Simulation summary

r2SCAN gives an In atom (with a share of the trapped electrons; neighbours O at 2.12, 2.28, 2.34, 2.38 and 2.43 Å; nearest metal Zn at 2.77 Å; 2.74 Å from the defect) at interstitial H (charge -1; as a hydroxyl; nearest metals Zn at 2.5 Å, In at 2.5 Å, Zn at 2.5 Å, Zn at 2.6 Å and In at 2.7 Å) in amorphous In-Ga-Zn-O (In:Ga:Zn = 2:1:3) (remark: a learned potential made the glass; it may ionize in a larger cell; metals trap two of the electrons, and in HSE06 such forms are almost never as stable as charge +1) a change in s-orbital occupation in the atomic sphere relative to the same atom in the defect-free structure of 0.13.
r2SCAN gives a Ga atom (with a share of the trapped electrons; neighbours O at 1.85, 1.87 and 1.87 Å; nearest metal Zn at 2.48 Å; 1.28 Å from the defect) at an O vacancy (charge 0; the missing O was bonded to 2 Ga and 2 Zn; nearest metals Ga at 1.3 Å, Zn at 1.8 Å, Zn at 2.0 Å, Ga at 2.4 Å and Ga at 3.2 Å) in amorphous In-Ga-Zn oxide (In:Ga:Zn = 1:2:1) (remark: a learned potential made the glass; includes a lasting rearrangement of the glass) a change in s-orbital occupation in the atomic sphere relative to the same atom in the defect-free structure of 0.11.
r2SCAN gives an In atom (with a share of the trapped electrons; neighbours O at 2.13, 2.15 and 2.24 Å; nearest metal Zn at 3.20 Å; 1.56 Å from the defect) at an O vacancy (charge 0; the missing O was bonded to 3 In; nearest metals In at 1.6 Å, In at 2.0 Å, In at 2.4 Å, Zn at 3.1 Å and In at 3.5 Å) in indium zinc oxide (amorphous, 2 In per 1 Zn) (remark: a learned potential made the glass) a change in s-orbital occupation in the atomic sphere relative to the same atom in the defect-free structure of 0.17.
r2SCAN gives an In atom (with a share of the trapped electrons; neighbours O at 2.09, 2.10, 2.10 and 2.32 Å; nearest metal In at 3.02 Å; 2.13 Å from the defect) at an O vacancy holding one H (charge -1; as H on metal; the missing O was bonded to 2 In and 1 Ga; nearest metals In at 1.6 Å, In at 2.1 Å, Ga at 2.4 Å, Zn at 3.6 Å and In at 3.9 Å) in amorphous In-Ga-Zn-O (In:Ga:Zn = 10:1:1) (remark: a learned potential made the glass; it may ionize in a larger cell; metals trap two of the electrons, and in HSE06 such forms are almost never as stable as charge +1) a change in s-orbital occupation in the atomic sphere relative to the same atom in the defect-free structure of 0.07.